Cu on the W site at the (103)[010] symmetric tilt grain boundary in C11b WSi₂, 1 solute atom per 1.00 nm² | r²SCAN (remark: not checked against measurements) | segregation energy from a substitutional site in bulk WSi2 (negative if bound) (most stable site): -0.88 eV
W on the Si site at the coincidence interface between tetragonal WSi₂(110) and N-terminated TiN(111), substituting on the most compressed Si site, one antisite atom per 0.71 nm², matched at 4:9 surface cells, rotated by 0.2°, TiN strained by 1.2% and 0.4% | r²SCAN (remark: not checked against measurements; an idealized interface, with no sites tried inside the TiN) | segregation energy from a substitutional site in bulk WSi2 (negative if bound): -2.98 eV
As substituting for Si at the coincidence interface of tetragonal WSi2(110) with Si-terminated 3C-SiC(111), solute at the most compressed of the Si sites, 0.71 nm² of interface per solute, matching 4:9 surface unit cells, rotated 0.2°, SiC at -1.7% and -2.5% strain | r²SCAN (remark: not checked against measurements; an idealized interface, with no sites tried inside the SiC) | segregation energy from a substitutional site in bulk WSi2 (negative if bound): -0.64 eV